First-principles data

formula & case & functional & remark & dissociation energy at 0 K [eV] \\
\hline
gas-phase dissociation BMe3(NCMe) → BMe2(NCMe) + CH3 & NCMe: acetonitrile & B2GP-PLYP-D3(BJ)//ωB97X-D3(BJ) & not checked against measurements & 2.64 \\
gas-phase dissociation Hacac → CH3C(O)CHC(CH2)OH + H & parent molecule: acetylacetone (enol) & CCSD(T)//ωB97X-D3(BJ) & not checked against measurements & 3.90 \\
bond scission in a free Mo(C$_6$H$_6$)(CO)$_3$ molecule to form Mo(C$_6$H$_6$)(CO)$_2$ and CO & - & PBE0-D3(BJ)//ωB97X-D3(BJ) & not checked against measurements & 2.36 \\
Zr(SiH$_3$)Cl$_2$ + Cl channel of gas-phase Zr(SiH$_3$)Cl$_3$ dissociation & - & r²SCAN-D4//ωB97X-D3(BJ) & not checked against measurements & 5.18 \\
the gas-phase dissociation GeOBr2 → GeBr2 + O & - & CCSD(T)//ωB97X-D3(BJ) & not checked against measurements & 3.51 \\
gas-phase dissociation Ta(NtBu)F2 → TaF2 + NtBu & - & ωB97M-V//ωB97X-D3(BJ) & not checked against measurements; a ground state's spin is unsure & 5.94 \\
the gas-phase dissociation BCl(NMe2)2 → B(NMe2)2 + Cl & - & ωB97M-V//ωB97X-D3(BJ) & not checked against measurements & 5.32 \\